{"compound": "reaction Ru(dmbd)(CO)3(g) + 4 chd(g) → Ru(s) + 2/3 dmbd(g) + 14/3 C6H6(g) + 1/3 CH3CCH(g) + 3 H2O(g)", "system": "chd: 1,3-cyclohexadiene, dmbd: 2,3-dimethylbutadiene", "method": "ωB97M(2) with measured sublimation enthalpies", "remark": "the same calculation in ωB97M-V missed its lab check", "reaction enthalpy at 298 K [eV]": -1.70}
{"compound": "reaction Rh(CH2CHCHCH2)Cp(g) + 9 NH3(g) → Rh(s) + 9 HCN(g) + 29/2 H2(g)", "method": "CCSD(T) with measured sublimation enthalpies", "reaction enthalpy at 298 K [eV]": 13.96}